formula & symmetry & case & functional & calculated band gap E_g [eV] \\
\hline
ScZr₃Si₄(100) slab & #44 & t_film = 3.8 Å & PBE & 0.0 \\
Al₃GaTe₂SeS & - & two-dimensional crystal & PBEsol & 1.6 \\